DFT results

Within r2SCAN, LaY2In (Imm2) is found to have a real part of the dielectric constant at a wavelength of 633 nm of -2.2 and an absorptive part ε_2 of the complex permittivity for 633 nm light of 22.
NbCuAuZn (P4mm, tetragonal) was studied in r2SCAN, where its real part of the dielectric constant at a wavelength of 633 nm equals -3.5 and its absorptive part ε_2 of the complex permittivity for 633 nm light equals 13.
Within r2SCAN, ZrZnIn (Amm2) is found to have a real part of the dielectric constant at a wavelength of 633 nm of 4.1 and an absorptive part ε_2 of the complex permittivity for 633 nm light of 16.
Within r2SCAN, Ta₄C₂SbAs (P-6m2, hexagonal) is found to have a real part of the dielectric constant at a wavelength of 633 nm of -3.0 and an absorptive part ε_2 of the complex permittivity for 633 nm light of 27.
Within r2SCAN, Sc₂MgO (R-3m, rhombohedral) is found to have a real part of the dielectric constant at a wavelength of 633 nm of -0.03 and an absorptive part ε_2 of the complex permittivity for 633 nm light of 15.
Within r2SCAN, Ca₆Ag₅Ga (Cmmm, orthorhombic) is found to have a real part of the dielectric constant at a wavelength of 633 nm of -7.7 and an absorptive part ε_2 of the complex permittivity for 633 nm light of 5.8.
Ba₂Sr₃In₅Sn (P-6m2, hexagonal) was studied in r2SCAN, where its real part of the dielectric constant at a wavelength of 633 nm equals -0.55 and its absorptive part ε_2 of the complex permittivity for 633 nm light equals 21.
Within r2SCAN, Sc₃Au₄Al₇ (C2/m, monoclinic) is found to have a real part of the dielectric constant at a wavelength of 633 nm of -3.0 and an absorptive part ε_2 of the complex permittivity for 633 nm light of 21.
Co3Ir2 (C2/m) was studied in r2SCAN, where its real part of the dielectric constant at a wavelength of 633 nm equals -4.1 and its absorptive part ε_2 of the complex permittivity for 633 nm light equals 33.
WCo₂B₄ (Immm, orthorhombic) was studied in r2SCAN, where its real part of the dielectric constant at a wavelength of 633 nm equals 2.0 and its absorptive part ε_2 of the complex permittivity for 633 nm light equals 27.
Within r2SCAN, BiInNbO₆ (P4₂nm, tetragonal) is found to have a real part of the dielectric constant at a wavelength of 633 nm of 6.4 and an absorptive part ε_2 of the complex permittivity for 633 nm light of 2.7.
Within r²SCAN+rVV10, SrLa₂GeN (P4/mmm, tetragonal) is found to have a real part of the dielectric constant at a wavelength of 633 nm of 7.6 and an absorptive part ε_2 of the complex permittivity for 633 nm light of 12.